Simulation summary

formula & symmetry & system & method & remark & result \\
\hline
tungsten rhenium sulfide WReS$_4$ & Cm & atomically thin sheet, 1-layer & r2SCAN+rVV10 & - & calculated VBM–CBM gap 0.0 eV \\
A15 Nb$_3$Pb & - & In on the Pb site (In$_{Pb}$), x_In = 25% & LDA & doubtful & density of electronic states g(E) within roughly 0.4 eV on either side of the Fermi level 1.171 states/eV per atom \\
tantalum titanium carbide TaTiC$_2$ & P4/mmm & (110) surface plane, film thickness 10.9 Å & revPBE & - & density of electronic states g(E) within roughly 0.2 eV on either side of the Fermi level 0.316 states/eV per atom \\
Ga$_2$SeS & P3m1 & As on the S site (As$_{S}$) (site 4 of 4), site fraction 1/12 & PBE+D3(BJ) & - & unit-cell parameter a 3.715 Å; c-axis length 31.06 Å; average nearest-neighbor distance at the 3-coordinate dopant site 2.424 Å; ΔV/V (per-atom volumes) 0.154 % \\
GeO & P4/nmm & - & r2SCAN+rVV10 & - & volume 14 A^3/atom \\
intermetallic VCoCu(010) & Imm2 & film thickness 14.0 Å & PBEsol & - & surface energy per unit area 3.1 J/m2 \\
Al2GaInSb4 & No. 8 & (010) surface, d_slab = 4.4 Å & r2SCAN & doubtful: it includes the strain energy of another functional's geometry & surface energy per unit area 0.5 J/m2 \\
Hf$_2$Zr$_2$SiN$_3$ & C2/m & - & r2SCAN & - & calculated VBM–CBM gap 0.0 eV \\